How well do first-principles methods describe Li2ZnSb (F-43m)?

Density. Calculations give 4.45 g/cm³ with r²SCAN and 4.51 g/cm³ with r2SCAN+rVV10. Experiment gives 4.93 g/cm³ (CuHg2Ti type, Zn/Li disordered on two sites, X-ray diffraction).